First-principles data

Compound  Space group  Case  Method  Remark  Result  observed
CdZnS2  P3m1  -  GGA-PBEsol  without LO-TO splitting  highest phonon wavenumber at q = 0 (without LO–TO splitting) 324 cm-1  -
Bi2Cd  P6/mmm  lattice parameters set to TlBi2 values  GGA-PBE  -  (ρλ)_ab 12.21 10⁻¹⁶ Ω m²; ρ × λ parallel to the c axis 8.256 10⁻¹⁶ Ω m²  -
Na2AgBi3S6  C2/m  -1% biaxial strain in the (001) plane  HSE  doubtful: the step to a band edge, which was taken from another method's bands, may not hold here  theoretical minimum direct band gap 2.057 eV  -
AlB3N4  Pm  uniaxial [100] strain of -2%  GLLB-SC  doubtful  direction-averaged hole mass mh (harmonic mean) 1.140 m0  -
HgCd2MgSe4  Pmm2  uniaxial [010] strain of -3%  GGA-PBE  doubtful  direction-averaged hole mass mh (harmonic mean) 0.166 m0  -
Pt2PdNiGe4  Pm  at 3 GPa  optB88-vdW  -  theoretical bandgap energy 0.00 eV  -
Fe2MoB4  Immm  uniaxial [001] strain of -1.5%  MACE-MPA-0 (machine-learned potential)  -  ΔE vs. the undeformed cell 2.946 meV atom⁻¹; uniaxial stress (+ tensile, − compressive) -7.785 GPa  -
α-quartz silica  -  ε_biax = +2.4% in the (0001) plane, all other strains zero  PW91  -  ΔE vs. the undeformed cell 3.553 meV atom⁻¹; average in-plane normal stress (+ tensile, − compressive) 1.703 GPa  -
cassiterite (tin dioxide)  -  (001)-plane biaxial strain: +3%  LAK  -  wavenumber of the lowest-lying optical phonon at the Brillouin zone centre (negative if imaginary) 153.2 cm-1  -
Ni3Pd  Cmmm  -  EAM (force field)  without LO-TO splitting  highest phonon wavenumber at q = 0 (without LO–TO splitting) 277 cm-1  -
Sn4PbSe5  I4/mmm  -  PET-OMat-S (machine-learned potential)  -  atomic volume 28.3 Å³/atom  -
Pb4MgS3Se2  Cm  [001], [010] shear strain component = +4.5%  GGA-PBEsol  -  direction-averaged hole mass mh (harmonic mean) 0.216 m0  -
w-boron nitride  -  uniaxial [0001] strain of -1.5%  GGA-PBE  -  direction-averaged hole mass mh (harmonic mean) 0.704 m0; ΔE vs. the undeformed cell 4.360 meV atom⁻¹; uniaxial stress (+ tensile, − compressive) -15.81 GPa  -
SnPtS2Se2  P3m1  -  MACE-MPA-0+D3(BJ) (machine-learned potential)  -  atomic volume 22.3 Å³/atom  -
Co7Nb4Ge6  Im-3m  -  GGA-PBE  -  density of states within about 0.4 eV of the Fermi energy 0.836 states/eV per atom; spin polarization near the Fermi level 15.48 %; maximum spin magnetic moment on a single atom 0.610 μ_B  -
B2NAs  C2/m  -  rev-vdW-DF2  doubtful: the cells may differ in a second way, such as a distortion that only some of them made, so their differences needn't come from the stated change  density of states within about 0.2 eV of the Fermi energy 0.138 states/eV per atom  -
Hg6CdCaS8  P-42m  pressurized to 4 GPa  GGA-PBE  -  theoretical minimum direct band gap 0.339 eV  -
TiSi2O6  C222  (100)-plane biaxial strain: +2.4%  GGA-PBE  doubtful  direction-averaged hole mass mh (harmonic mean) 1.957 m0  -
NiCoCaSb2  I-4m2  -  GGA-PBEsol  -  calculated density 6.781 g/cc; average distance from each atom to its closest neighbor 2.644 Å; a 4.280 Å; unit-cell edge length c 10.73 Å; ⟨dNN⟩ (Sb site, 4-fold coordination) 2.465 Å  -
wurtzite cadmium selenide  -  -  GGA-PBE  without LO-TO splitting  highest phonon wavenumber at q = 0 (without LO–TO splitting) 174 cm-1  -
BiCu  P63/mmc  -  MACE-MPA-0 (machine-learned potential)  without LO-TO splitting  highest phonon wavenumber at q = 0 (without LO–TO splitting) 164 cm-1  -
Al6NP5  C222  -  GGA-PBE  -  atomic volume 18.7 Å³/atom  -
VTa3O10  Pm  -  PET-MAD-S 1.6 (machine-learned potential)  without LO-TO splitting  highest phonon wavenumber at q = 0 (without LO–TO splitting) 982 cm-1  -
orthorhombic indium monosulfide  -  initial symmetry Pnnm  DFT-LDA  -  theoretical bandgap energy 0.42 eV  band gap 2.07 eV (β, orthorhombic, indirect)
ordered Sn1.5Si0.5C  P3m1  -  rVV10  -  atomic volume 19.7 Å³/atom  -
ZnPbTe2  R-3m  lattice parameters set to CdZnTe2 values  GGA-PBE  -  average distance from each atom to its closest neighbor 2.909 Å; ⟨dNN⟩ (Pb site, 6-fold coordination) 3.137 Å  -
AlGa3N4  Cm  +3% shear strain between [001] and [010]  GFN1-xTB (tight binding)  -  ΔE vs. the undeformed cell 1.953 meV atom⁻¹; shear component of the stress tensor 1.625 GPa  -
BaCuGaP2  I-4m2  +1% uniaxial strain along [100], other dimensions held  GGA-PBEsol  -  average distance from each atom to its closest neighbor 2.602 Å; minimum distance from Ga to its nearest neighbors 2.426 Å; longest Ga–X distance (X = first-shell neighbor) 2.437 Å  -
rhodochrosite (manganese carbonate)  R-3c  -  GGA-PBE  -  theoretical minimum direct band gap 2.609 eV  -
CuO  P42/mmc  -0.75% biaxial strain in the (001) plane  GGA-PBE  -  theoretical bandgap energy 0.00 eV  -
GaAl2  P-3m1  +3% uniaxial strain along [0001], other dimensions held  PET-OMAD-S (machine-learned potential)  -  ΔE vs. the undeformed cell 4.519 meV atom⁻¹; uniaxial stress (+ tensile, − compressive) 2.771 GPa  -
NiBiSc2O6  R3  -  GGA-PBEsol  -  density of states within about 0.2 eV of the Fermi energy 0.412 states/eV per atom; spin polarization near the Fermi level 99.87 %; maximum spin magnetic moment on a single atom 0.778 μ_B  -